Relaxed structures from a DFT study of these cases:
- a layer of atomic F on the Si/Ti-terminated TiSi(210) surface; axes b < c < a, 10.3 F atoms/nm²
- subsurface interstitial F under the Si/Ti-terminated TiSi(210) surface; axes b < c < a
- inward diffusion of F at the Si/Ti-terminated TiSi(210) surface; axes b < c < a
- outward diffusion of F at the Si/Ti-terminated TiSi(210) surface; axes b < c < a
- the transition state for diffusion of F into the Si/Ti-terminated TiSi(210) surface; axes b < c < a

They can include metastable forms, forms that only their symmetry keeps from distorting, and reference structures, such as a clean host or a free molecule. Many lattices were held, and may come from another functional. Learned potentials proposed many of the starting structures, and made any amorphous part.

A slab (10 F, 40 Si and 40 Ti atoms), relaxed in rev-vdW-DF2 with the first 24 atoms held:
90
Lattice="10.9641 0 0 -4.5495 8.8918 0 0 0 24" pbc="T T F"
Si 2.249 3.132 5.5
Si 7.063 4.437 5.5
Si -0.026 7.578 5.5
Si 4.788 8.883 5.5
Ti 0.701 1.08 5.642
Ti 4.493 4.382 5.642
Ti -1.574 5.526 5.642
Ti 2.218 8.828 5.642
Ti 3.853 1.25 6.136
Ti 8.75 2.393 6.136
Ti 1.578 5.696 6.136
Ti 6.475 6.839 6.136
Si 6.18 2.338 6.278
Si 0.03 3.644 6.278
Si 3.905 6.785 6.278
Si -2.245 8.089 6.278
Si -0.157 1.901 7.926
Si 4.657 3.206 7.926
Si -2.432 6.347 7.926
Si 2.382 7.652 7.926
Ti 2.087 3.151 8.068
Ti 6.984 4.295 8.068
Ti -0.188 7.597 8.068
Ti 4.709 8.741 8.068
Ti 1.445 0.021 8.596
Ti 6.348 1.158 8.587
Ti -0.833 4.472 8.575
Ti 4.075 5.599 8.569
Si 3.771 1.112 8.694
Si 8.592 2.41 8.706
Si 1.499 5.556 8.697
Si 6.317 6.858 8.701
Si 6.124 5.123 10.341
Si -0.021 6.416 10.339
Si 8.397 0.682 10.355
Si 2.26 1.952 10.352
Ti -0.305 1.903 10.496
Ti 4.573 3.074 10.49
Ti -2.59 6.344 10.503
Ti 2.299 7.527 10.501
Ti 7.744 3.261 10.994
Ti 1.678 4.365 10.97
Ti 5.466 7.691 10.989
Ti -0.576 8.83 10.965
Si -0.895 4.317 11.145
Si 3.905 5.64 11.131
Si 6.191 1.232 11.187
Si -3.141 8.732 11.201
Si -0.14 0.74 12.763
Si 3.733 3.881 12.756
Si -2.41 5.221 12.831
Si 1.463 8.357 12.772
Ti 8.264 0.725 12.911
Ti 2.194 1.825 12.905
Ti 5.964 5.165 12.876
Ti -0.06 6.264 12.87
Ti -0.721 3.135 13.434
Ti 3.018 6.459 13.417
Si -0.773 8.784 13.511
Ti 5.3 1.982 13.629
Si 7.645 3.122 13.555
Si 1.524 4.362 13.563
Si 5.331 7.554 13.596
Ti -3.069 7.582 13.68
Si -0.911 6.992 15.147
Si 6.074 4.075 15.154
Ti -0.246 0.61 15.268
Si 1.394 2.604 15.266
Ti 3.53 3.942 15.279
Ti 1.254 8.333 15.312
Si 3.83 8.467 15.255
Ti -2.477 4.935 15.471
Ti 3.066 0.75 15.728
Ti 7.906 2.09 15.824
Ti 0.618 5.124 16.009
Si 2.938 6.29 16.009
Ti 5.456 6.383 16.006
Si -0.708 2.957 16.063
Si 5.333 2.025 16.201
Si -3.033 7.669 16.251
F 4.775 0.414 16.958
F 6.423 8.25 17.035
F 8.241 3.74 17.076
F 2.041 7.341 17.125
F 4.102 2.765 17.175
F -2.943 6.298 17.241
F -2.205 8.67 17.423
F 6.505 2.001 17.455
F 0.436 5.255 17.792
F 5.347 5.959 17.763

A slab (10 F, 40 Si and 40 Ti atoms), relaxed in rev-vdW-DF2 with the first 24 atoms held:
90
Lattice="10.9641 0 0 -4.5495 8.8918 0 0 0 24" pbc="T T F"
Si 2.249 3.132 5.5
Si 7.063 4.437 5.5
Si -0.026 7.578 5.5
Si 4.788 8.883 5.5
Ti 0.701 1.08 5.642
Ti 4.493 4.382 5.642
Ti -1.574 5.526 5.642
Ti 2.218 8.828 5.642
Ti 3.853 1.25 6.136
Ti 8.75 2.393 6.136
Ti 1.578 5.696 6.136
Ti 6.475 6.839 6.136
Si 6.18 2.338 6.278
Si 0.03 3.644 6.278
Si 3.905 6.785 6.278
Si -2.245 8.089 6.278
Si -0.157 1.901 7.926
Si 4.657 3.206 7.926
Si -2.432 6.347 7.926
Si 2.382 7.652 7.926
Ti 2.087 3.151 8.068
Ti 6.984 4.295 8.068
Ti -0.188 7.597 8.068
Ti 4.709 8.741 8.068
Ti 1.444 0.029 8.566
Ti 6.345 1.158 8.59
Ti -0.826 4.475 8.567
Ti 4.075 5.599 8.582
Si 3.775 1.111 8.699
Si 8.593 2.411 8.696
Si 1.508 5.551 8.714
Si 6.315 6.863 8.704
Si 8.393 0.684 10.343
Si 2.258 1.975 10.341
Si 6.124 5.126 10.341
Si -0.009 6.423 10.347
Ti -0.312 1.908 10.509
Ti 4.569 3.085 10.511
Ti -2.582 6.362 10.488
Ti 2.309 7.525 10.506
Ti 7.748 3.259 10.968
Ti 1.689 4.371 11.039
Ti 5.454 7.695 10.997
Ti -0.588 8.83 10.986
Si -0.879 4.32 11.115
Si -3.17 8.765 11.122
Si 6.182 1.238 11.197
Si 3.913 5.628 11.161
Si -0.115 0.717 12.809
Si -2.395 5.184 12.753
Si 1.457 8.349 12.763
Ti 8.274 0.736 12.877
Ti 2.214 1.81 12.862
Si 3.748 3.894 12.875
Ti 5.985 5.188 12.873
Ti -0.057 6.267 12.892
Ti -0.729 3.108 13.373
Ti 3.063 6.477 13.425
Ti -2.978 7.57 13.378
Si 7.624 3.124 13.523
Si 5.393 7.559 13.633
Si -0.768 8.806 13.589
Ti 5.296 1.966 13.686
Si 1.521 4.391 13.696
Si 6.07 4.063 15.14
Si 1.396 2.484 15.151
Si -0.893 7.019 15.233
Si 3.779 8.545 15.166
Ti -2.484 5.005 15.32
Ti 1.269 8.352 15.275
Ti -0.229 0.499 15.48
Ti 3.502 4 15.574
Ti 7.982 2.171 15.803
Si -0.592 3.318 15.943
Ti 2.903 0.654 16.017
Si -3.018 7.429 15.982
Ti 5.584 6.444 16.138
Si 3.011 6.606 16.068
Si 5.448 1.957 16.286
Ti 0.829 5.347 16.289
F 4.944 0.37 17.026
F 9.841 1.991 17.012
F 8.278 3.912 16.987
F 5.728 8.347 17.108
F 2.327 4.221 17.166
F 4.425 2.836 17.291
F 6.728 1.928 17.463
F 2.456 0.963 17.739
F 5.67 5.714 17.784
F 0.285 5.845 17.923

A slab (10 F, 40 Si and 40 Ti atoms), relaxed in rev-vdW-DF2 with the first 24 atoms held:
90
Lattice="10.9641 0 0 -4.5495 8.8918 0 0 0 24" pbc="T T F"
Si 2.249 3.132 5.5
Si 7.063 4.437 5.5
Si -0.026 7.578 5.5
Si 4.788 8.883 5.5
Ti 0.701 1.08 5.642
Ti 4.493 4.382 5.642
Ti -1.574 5.526 5.642
Ti 2.218 8.828 5.642
Ti 3.853 1.25 6.136
Ti 8.75 2.393 6.136
Ti 1.578 5.696 6.136
Ti 6.475 6.839 6.136
Si 6.18 2.338 6.278
Si 0.03 3.644 6.278
Si 3.905 6.785 6.278
Si -2.245 8.089 6.278
Si -0.157 1.901 7.926
Si 4.657 3.206 7.926
Si -2.432 6.347 7.926
Si 2.382 7.652 7.926
Ti 2.087 3.151 8.068
Ti 6.984 4.295 8.068
Ti -0.188 7.597 8.068
Ti 4.709 8.741 8.068
Ti 1.441 0.016 8.595
Ti 6.353 1.157 8.561
Ti -0.833 4.474 8.581
Ti 4.075 5.603 8.582
Si 3.767 1.116 8.684
Si 8.593 2.418 8.71
Si 1.497 5.553 8.692
Si 6.318 6.852 8.707
Si 8.412 0.677 10.345
Si 2.259 1.954 10.347
Si -0.017 6.409 10.343
Si 6.125 5.122 10.367
Ti -0.305 1.911 10.509
Ti 4.569 3.077 10.505
Ti -2.589 6.341 10.513
Ti 2.318 7.509 10.474
Ti -0.574 8.821 10.927
Ti 7.742 3.253 11.02
Ti 1.677 4.369 10.966
Ti 5.471 7.685 10.993
Si 6.199 1.203 11.105
Si -0.907 4.328 11.153
Si 3.907 5.64 11.162
Si -3.134 8.729 11.215
Si 1.473 8.329 12.704
Si -0.141 0.737 12.772
Si 3.717 3.897 12.816
Ti 8.249 0.719 12.899
Ti 2.193 1.835 12.891
Si -2.418 5.216 12.887
Ti 5.952 5.153 12.929
Ti -0.068 6.27 12.887
Ti 5.341 1.978 13.361
Ti -0.718 3.137 13.403
Si -0.763 8.8 13.449
Ti 3.036 6.455 13.452
Si 7.665 3.101 13.641
Si 1.511 4.396 13.575
Si 5.336 7.555 13.581
Ti -3.069 7.594 13.774
Si 1.339 2.638 15.236
Si 6.019 3.886 15.183
Si -0.854 7.119 15.195
Ti 1.282 8.522 15.185
Ti -0.235 0.616 15.279
Si 3.828 8.476 15.252
Ti 3.495 3.968 15.534
Ti 3.023 0.812 15.643
Ti -2.499 4.978 15.559
Ti 5.491 6.324 15.869
Si -0.754 3.038 16.017
Ti 0.617 5.216 15.965
Ti 7.897 1.997 16.146
Si 2.817 6.602 16.234
Si 5.199 1.907 16.288
Si -3.045 7.707 16.336
F 7.9 3.875 17.116
F 6.462 8.318 17.098
F 3.254 4.061 17.331
F -2.753 6.413 17.357
F -2.145 8.826 17.381
F 5.56 5.846 17.588
F 0.535 5.453 17.738
F 8.111 1.287 17.783
F 2.976 6.873 17.832
F 5.415 2.215 17.888

A slab (10 F, 40 Si and 40 Ti atoms), relaxed in rev-vdW-DF2 with the first 24 atoms held:
90
Lattice="10.9641 0 0 -4.5495 8.8918 0 0 0 24" pbc="T T F"
Si 2.249 3.132 5.5
Si 7.063 4.437 5.5
Si -0.026 7.578 5.5
Si 4.788 8.883 5.5
Ti 0.701 1.08 5.642
Ti 4.493 4.382 5.642
Ti -1.574 5.526 5.642
Ti 2.218 8.828 5.642
Ti 3.853 1.25 6.136
Ti 8.75 2.393 6.136
Ti 1.578 5.696 6.136
Ti 6.475 6.839 6.136
Si 6.18 2.338 6.278
Si 0.03 3.644 6.278
Si 3.905 6.785 6.278
Si -2.245 8.089 6.278
Si -0.157 1.901 7.926
Si 4.657 3.206 7.926
Si -2.432 6.347 7.926
Si 2.382 7.652 7.926
Ti 2.087 3.151 8.068
Ti 6.984 4.295 8.068
Ti -0.188 7.597 8.068
Ti 4.709 8.741 8.068
Ti 1.443 0.029 8.565
Ti 6.352 1.156 8.559
Ti -0.826 4.474 8.584
Ti 4.072 5.601 8.588
Si 3.777 1.106 8.697
Si 8.591 2.421 8.698
Si 1.5 5.56 8.709
Si 6.318 6.859 8.708
Si 8.407 0.677 10.313
Si 2.264 1.976 10.34
Si 6.132 5.131 10.365
Si -0.007 6.416 10.376
Ti -0.31 1.924 10.495
Ti 4.596 3.07 10.495
Ti -2.58 6.358 10.51
Ti 2.31 7.517 10.515
Ti 7.738 3.248 10.995
Ti 1.68 4.371 11.003
Ti 5.457 7.695 10.999
Ti -0.589 8.822 10.984
Si 6.196 1.167 11.123
Si -3.172 8.775 11.116
Si -0.904 4.33 11.162
Si 3.917 5.634 11.17
Si -0.123 0.745 12.803
Ti 8.29 0.776 12.814
Si 3.756 3.866 12.783
Si -2.413 5.179 12.85
Ti 2.199 1.827 12.879
Ti 5.97 5.138 12.942
Si 1.501 8.332 12.855
Ti -0.055 6.264 12.966
Ti 5.358 2.001 13.361
Ti -0.735 3.143 13.437
Ti -2.979 7.603 13.353
Ti 3.096 6.395 13.517
Si 7.643 3.111 13.631
Si 1.54 4.329 13.568
Si 5.384 7.546 13.601
Si -0.746 8.849 13.574
Si 3.674 8.468 15.003
Si 1.243 2.46 15.213
Si -1.066 7.111 15.25
Si 6.053 3.884 15.327
Ti 10.626 0.465 15.425
Ti 3.446 3.797 15.372
Si 0.12 4.992 15.448
F 3.403 5.784 15.632
Ti 1.208 8.313 15.57
Ti 8.37 4.96 15.678
Si -3.215 7.456 15.929
Ti 2.838 0.65 16.038
Ti 7.681 1.828 16.038
Si 5.079 1.857 15.961
Si -0.929 2.91 16.115
Ti 5.323 6.566 16.114
F 5.519 8.368 17.1
F 1.448 7.571 17.179
F 2.969 3.999 17.398
F 8.293 4.835 17.484
Ti 1.097 3.851 17.686
F 5.131 5.83 17.739
F 2.805 0.749 17.824
F 7.748 1.555 17.798
F 0.515 5.256 18.59
F 0.761 2.462 18.743

A slab (10 F, 40 Si and 40 Ti atoms), relaxed in rev-vdW-DF2 with the first 24 atoms held:
90
Lattice="10.9641 0 0 -4.5495 8.8918 0 0 0 24" pbc="T T F"
Si 2.249 3.132 5.5
Si 7.063 4.437 5.5
Si -0.026 7.578 5.5
Si 4.788 8.883 5.5
Ti 0.701 1.08 5.642
Ti 4.493 4.382 5.642
Ti -1.574 5.526 5.642
Ti 2.218 8.828 5.642
Ti 3.853 1.25 6.136
Ti 8.75 2.393 6.136
Ti 1.578 5.696 6.136
Ti 6.475 6.839 6.136
Si 6.18 2.338 6.278
Si 0.03 3.644 6.278
Si 3.905 6.785 6.278
Si -2.245 8.089 6.278
Si -0.157 1.901 7.926
Si 4.657 3.206 7.926
Si -2.432 6.347 7.926
Si 2.382 7.652 7.926
Ti 2.087 3.151 8.068
Ti 6.984 4.295 8.068
Ti -0.188 7.597 8.068
Ti 4.709 8.741 8.068
Ti 1.446 0.022 8.604
Ti 6.345 1.159 8.586
Ti -0.832 4.473 8.561
Ti 4.076 5.598 8.568
Si 3.765 1.114 8.699
Si 8.592 2.407 8.702
Si 1.501 5.555 8.697
Si 6.316 6.859 8.7
Si 8.395 0.677 10.35
Si 6.125 5.121 10.341
Si -0.021 6.426 10.33
Si 2.256 1.954 10.377
Ti -0.311 1.89 10.517
Ti 4.571 3.069 10.492
Ti -2.594 6.365 10.486
Ti 2.303 7.52 10.504
Ti 7.737 3.251 10.977
Ti 1.677 4.372 10.974
Ti 5.469 7.691 10.986
Ti -0.584 8.832 10.97
Si -0.896 4.32 11.106
Si 3.912 5.624 11.124
Si 6.186 1.226 11.19
Si -3.154 8.743 11.222
Si -2.425 5.222 12.744
Si -0.141 0.727 12.848
Si 3.724 3.858 12.769
Si 1.46 8.351 12.773
Ti 8.268 0.719 12.899
Ti 5.951 5.12 12.888
Ti -0.067 6.265 12.854
Ti 2.165 1.827 12.967
Ti -0.737 3.153 13.366
Ti 3.013 6.417 13.376
Si 7.645 3.117 13.54
Si -0.778 8.805 13.516
Si 1.511 4.349 13.578
Si 5.358 7.511 13.572
Ti 5.304 1.984 13.662
Ti -3.059 7.568 13.678
Si -0.881 7.036 15.137
Si 3.766 8.292 15.091
Si 6.158 4.042 15.218
Ti 3.528 3.892 15.296
Ti -2.507 5.074 15.258
Ti 1.251 8.342 15.323
Si 1.27 2.642 15.39
Ti 10.53 0.655 15.474
Ti 3.015 0.774 15.737
Ti 7.942 1.9 15.794
Si -0.93 3.259 15.919
Ti 0.622 5.194 15.974
Si 2.924 6.261 16.033
Ti 5.436 6.346 16.001
Si -3.036 7.622 16.23
Si 5.353 2.032 16.251
F 4.756 0.472 16.986
F 6.426 8.078 17.042
F 9.178 0.952 17.074
F 2.102 7.388 17.142
F 4.187 2.844 17.233
F -2.885 6.198 17.174
F -2.23 8.614 17.416
F 6.586 2.017 17.467
F 5.361 5.838 17.74
F 0.473 5.311 17.764

A slab (10 F, 40 Si and 40 Ti atoms), relaxed in rev-vdW-DF2 with the first 24 atoms held:
90
Lattice="10.9641 0 0 -4.5495 8.8918 0 0 0 24" pbc="T T F"
Si 2.249 3.132 5.5
Si 7.063 4.437 5.5
Si -0.026 7.578 5.5
Si 4.788 8.883 5.5
Ti 0.701 1.08 5.642
Ti 4.493 4.382 5.642
Ti -1.574 5.526 5.642
Ti 2.218 8.828 5.642
Ti 3.853 1.25 6.136
Ti 8.75 2.393 6.136
Ti 1.578 5.696 6.136
Ti 6.475 6.839 6.136
Si 6.18 2.338 6.278
Si 0.03 3.644 6.278
Si 3.905 6.785 6.278
Si -2.245 8.089 6.278
Si -0.157 1.901 7.926
Si 4.657 3.206 7.926
Si -2.432 6.347 7.926
Si 2.382 7.652 7.926
Ti 2.087 3.151 8.068
Ti 6.984 4.295 8.068
Ti -0.188 7.597 8.068
Ti 4.709 8.741 8.068
Ti 1.445 0.021 8.597
Ti 6.347 1.159 8.588
Ti -0.832 4.475 8.566
Ti 4.076 5.597 8.572
Si 3.768 1.112 8.698
Si 8.591 2.412 8.709
Si 1.5 5.557 8.695
Si 6.316 6.854 8.701
Si 8.396 0.678 10.349
Si -0.021 6.425 10.334
Si 2.259 1.953 10.363
Si 6.127 5.118 10.35
Ti -0.306 1.896 10.495
Ti 4.574 3.068 10.491
Ti -2.592 6.349 10.492
Ti 2.302 7.523 10.505
Ti 7.738 3.25 11.007
Ti 1.679 4.371 10.962
Ti 5.467 7.687 10.983
Ti -0.578 8.834 10.978
Si -0.897 4.321 11.119
Si 3.912 5.631 11.134
Si 6.192 1.225 11.192
Si -3.142 8.732 11.202
Si -0.14 0.73 12.765
Si 3.73 3.866 12.755
Si -2.423 5.206 12.776
Si 1.461 8.356 12.779
Ti 8.269 0.704 12.9
Ti 2.18 1.83 12.935
Ti 5.962 5.115 12.911
Ti -0.073 6.272 12.863
Ti -0.724 3.144 13.368
Ti 3.017 6.448 13.402
Si -0.768 8.811 13.534
Si 7.67 3.093 13.624
Si 1.515 4.369 13.555
Si 5.36 7.52 13.575
Ti 5.32 1.995 13.653
Ti -3.051 7.574 13.685
Si -0.875 7.044 15.162
Si 3.849 8.369 15.181
Ti -0.244 0.602 15.266
Si 1.266 2.656 15.305
Ti 3.534 3.905 15.26
Si 6.16 4.049 15.269
Ti -2.466 5.045 15.304
Ti 1.289 8.362 15.329
Ti 3.042 0.824 15.748
Si -0.927 3.11 15.968
Ti 0.603 5.151 15.992
Si 2.951 6.255 16.016
Ti 5.474 6.38 16.015
Ti 7.928 1.818 16.079
Si 5.314 2.026 16.247
Si -2.995 7.666 16.26
F 4.798 0.414 16.979
F 6.431 8.218 17.014
F 3.801 2.603 17.058
F 2.088 7.323 17.125
F -2.934 6.24 17.2
F -2.207 8.646 17.451
F 6.222 2.327 17.618
F 8.449 1.113 17.671
F 0.451 5.266 17.776
F 5.348 5.975 17.775

A slab (10 F, 40 Si and 40 Ti atoms), relaxed in rev-vdW-DF2 with the first 24 atoms held:
90
Lattice="10.9641 0 0 -4.5495 8.8918 0 0 0 24" pbc="T T F"
Si 2.249 3.132 5.5
Si 7.063 4.437 5.5
Si -0.026 7.578 5.5
Si 4.788 8.883 5.5
Ti 0.701 1.08 5.642
Ti 4.493 4.382 5.642
Ti -1.574 5.526 5.642
Ti 2.218 8.828 5.642
Ti 3.853 1.25 6.136
Ti 8.75 2.393 6.136
Ti 1.578 5.696 6.136
Ti 6.475 6.839 6.136
Si 6.18 2.338 6.278
Si 0.03 3.644 6.278
Si 3.905 6.785 6.278
Si -2.245 8.089 6.278
Si -0.157 1.901 7.926
Si 4.657 3.206 7.926
Si -2.432 6.347 7.926
Si 2.382 7.652 7.926
Ti 2.087 3.151 8.068
Ti 6.984 4.295 8.068
Ti -0.188 7.597 8.068
Ti 4.709 8.741 8.068
Ti 1.445 0.024 8.59
Ti 6.343 1.157 8.59
Ti -0.831 4.475 8.566
Ti 4.069 5.602 8.599
Si 3.769 1.115 8.702
Si 8.591 2.407 8.691
Si 1.5 5.554 8.703
Si 6.315 6.852 8.694
Si 8.392 0.679 10.339
Si -0.015 6.419 10.345
Si 2.261 1.962 10.368
Si 6.111 5.13 10.351
Ti -0.307 1.901 10.482
Ti 4.563 3.086 10.51
Ti -2.589 6.353 10.478
Ti 2.297 7.526 10.498
Ti 7.738 3.257 10.95
Ti 1.684 4.377 11
Ti 5.471 7.695 10.96
Ti -0.577 8.826 10.977
Si -0.892 4.313 11.117
Si 6.182 1.227 11.199
Si 3.9 5.663 11.215
Si -3.141 8.739 11.181
Si -0.141 0.749 12.739
Si -2.423 5.221 12.74
Si 3.736 3.865 12.819
Si 1.485 8.309 12.789
Ti 8.257 0.726 12.872
Ti 2.183 1.817 12.937
Ti 5.964 5.159 12.907
Ti -0.074 6.245 12.883
Ti -0.746 3.143 13.392
Si 7.623 3.132 13.49
Si 5.323 7.56 13.507
Si -0.762 8.788 13.521
Si 1.502 4.334 13.619
Ti -3.061 7.582 13.621
Ti 5.306 1.966 13.677
Ti 3.009 6.396 13.697
Ti -0.256 0.582 15.237
Si 6.15 4.063 15.227
Ti -2.455 4.988 15.248
Si -0.905 7.01 15.159
Si 3.826 8.509 15.161
Si 1.275 2.581 15.342
Ti 1.252 8.329 15.315
Ti 3.518 3.835 15.352
Ti 3.007 0.746 15.737
Ti 7.856 1.991 15.707
Ti 5.591 6.49 15.741
Si -0.93 3.04 16.048
Ti 0.564 5.146 15.987
Si 5.346 2.001 16.236
Si -3.015 7.597 16.182
Si 3.067 6.425 16.257
F 4.748 0.469 17.003
F 6.36 8.137 16.968
F 2.594 4.914 17.054
F -3.145 6.172 17.159
F 2.038 7.375 17.235
F 4.282 2.857 17.281
F 6.654 1.969 17.426
F 4.376 6.486 17.433
F -2.244 8.542 17.422
F 0.123 5.414 17.727

A slab (10 F, 40 Si and 40 Ti atoms), relaxed in rev-vdW-DF2 with the first 24 atoms held:
90
Lattice="10.9641 0 0 -4.5495 8.8918 0 0 0 24" pbc="T T F"
Si 2.249 3.132 5.5
Si 7.063 4.437 5.5
Si -0.026 7.578 5.5
Si 4.788 8.883 5.5
Ti 0.701 1.08 5.642
Ti 4.493 4.382 5.642
Ti -1.574 5.526 5.642
Ti 2.218 8.828 5.642
Ti 3.853 1.25 6.136
Ti 8.75 2.393 6.136
Ti 1.578 5.696 6.136
Ti 6.475 6.839 6.136
Si 6.18 2.338 6.278
Si 0.03 3.644 6.278
Si 3.905 6.785 6.278
Si -2.245 8.089 6.278
Si -0.157 1.901 7.926
Si 4.657 3.206 7.926
Si -2.432 6.347 7.926
Si 2.382 7.652 7.926
Ti 2.087 3.151 8.068
Ti 6.984 4.295 8.068
Ti -0.188 7.597 8.068
Ti 4.709 8.741 8.068
Ti 1.445 0.023 8.602
Ti 6.351 1.154 8.569
Ti -0.835 4.477 8.575
Ti 4.074 5.601 8.568
Si 3.769 1.113 8.709
Si 8.594 2.408 8.704
Si 1.496 5.556 8.696
Si 6.317 6.855 8.698
Si 6.125 5.125 10.349
Si -0.022 6.429 10.346
Si 8.41 0.672 10.356
Si 2.257 1.964 10.377
Ti -0.307 1.905 10.509
Ti 4.58 3.072 10.487
Ti -2.593 6.357 10.495
Ti 2.309 7.515 10.488
Ti 7.738 3.25 10.983
Ti 1.666 4.383 10.971
Ti 5.483 7.685 10.981
Ti -0.586 8.835 11.001
Si 6.198 1.198 11.13
Si -0.902 4.328 11.139
Si 3.911 5.643 11.128
Si -3.136 8.743 11.219
Si 3.698 3.894 12.722
Si 1.461 8.34 12.748
Si -0.136 0.737 12.786
Si -2.423 5.238 12.789
Ti 8.253 0.702 12.925
Ti 5.955 5.115 12.918
Ti -0.094 6.289 12.894
Ti 2.178 1.848 12.971
Ti 5.341 2.037 13.385
Ti -0.743 3.142 13.412
Ti 3.036 6.45 13.406
Si 7.646 3.133 13.543
Si 1.491 4.391 13.586
Si 5.389 7.514 13.575
Si -0.726 8.88 13.598
Ti -3.011 7.608 13.704
Ti 3.56 3.995 15.203
Si -0.801 7.135 15.24
Si 3.924 8.3 15.217
Ti -0.227 0.627 15.302
Si 6.099 3.805 15.27
Ti -2.512 5.028 15.313
Ti 1.398 8.464 15.282
Si 1.309 2.694 15.403
Ti 7.778 1.812 15.715
Ti 3.078 0.908 15.882
Ti 5.541 6.222 15.919
Si -0.988 3.047 16.046
Ti 0.596 5.182 16.028
Si 2.924 6.28 16.215
Si -2.996 7.677 16.27
F 6.299 0.905 16.711
F 6.465 8.248 17.022
F -2.992 6.186 17.144
F -2.167 8.524 17.498
Si 4.111 3.313 17.606
F 3.841 1.589 17.676
F 5.372 5.987 17.705
F 2.783 6.984 17.703
F 0.419 5.369 17.795
F 5.587 3.263 18.28
F 3.151 3.752 18.826

A slab (10 F, 40 Si and 40 Ti atoms), relaxed in rev-vdW-DF2 with the first 24 atoms held:
90
Lattice="10.9641 0 0 -4.5495 8.8918 0 0 0 24" pbc="T T F"
Si 2.249 3.132 5.5
Si 7.063 4.437 5.5
Si -0.026 7.578 5.5
Si 4.788 8.883 5.5
Ti 0.701 1.08 5.642
Ti 4.493 4.382 5.642
Ti -1.574 5.526 5.642
Ti 2.218 8.828 5.642
Ti 3.853 1.25 6.136
Ti 8.75 2.393 6.136
Ti 1.578 5.696 6.136
Ti 6.475 6.839 6.136
Si 6.18 2.338 6.278
Si 0.03 3.644 6.278
Si 3.905 6.785 6.278
Si -2.245 8.089 6.278
Si -0.157 1.901 7.926
Si 4.657 3.206 7.926
Si -2.432 6.347 7.926
Si 2.382 7.652 7.926
Ti 2.087 3.151 8.068
Ti 6.984 4.295 8.068
Ti -0.188 7.597 8.068
Ti 4.709 8.741 8.068
Ti 1.444 0.027 8.611
Ti 6.342 1.158 8.592
Ti -0.833 4.471 8.581
Ti 4.077 5.598 8.564
Si 3.764 1.113 8.702
Si 8.592 2.403 8.701
Si 1.504 5.554 8.704
Si 6.318 6.862 8.697
Si 6.13 5.126 10.339
Si -0.026 6.427 10.317
Si 8.393 0.677 10.358
Si 2.256 1.964 10.389
Ti -0.316 1.9 10.507
Ti 4.593 3.062 10.462
Ti -2.594 6.366 10.497
Ti 2.293 7.526 10.507
Ti 7.745 3.261 10.966
Ti 1.666 4.374 11.014
Ti 5.469 7.685 10.988
Ti -0.582 8.844 10.985
Si 3.913 5.619 11.107
Si 6.19 1.233 11.206
Si -0.902 4.329 11.152
Si -3.144 8.743 11.233
Si 3.823 3.814 12.734
Si -0.165 0.728 12.788
Si -2.46 5.232 12.788
Ti -0.108 6.353 12.817
Si 1.449 8.356 12.794
Ti 8.241 0.711 12.92
Ti 5.948 5.164 12.891
Ti 2.126 1.853 12.999
Ti 3.057 6.447 13.338
Ti -0.797 3.111 13.421
Si 7.599 3.132 13.512
Si 1.712 4.319 13.544
Si 5.321 7.542 13.603
Si -0.816 8.811 13.551
Ti 5.293 1.94 13.705
Ti -3.1 7.57 13.761
F 0.121 4.876 14.321
Si 6.1 4.031 15.206
Si -0.968 7.059 15.24
Si 3.78 8.368 15.246
Ti 10.621 0.632 15.299
Ti 3.494 3.864 15.3
Ti 1.208 8.326 15.338
Ti 8.363 5.016 15.373
Si 1.256 2.62 15.527
Ti 7.821 1.908 15.691
Ti 2.979 0.744 15.794
Si 2.756 6.194 15.887
Ti 5.342 6.31 15.978
Si -1.023 3.03 16.186
Si 5.289 2.009 16.257
Si -3.155 7.655 16.311
Ti 0.438 5.166 16.48
F 4.72 0.472 17.037
F 1.921 7.271 17.117
F 6.338 8.222 17.092
F 4.215 2.868 17.283
F -3.037 6.232 17.261
F 6.603 1.983 17.415
F -2.276 8.61 17.482
F 5.169 5.925 17.737
F 0.287 5.258 18.243
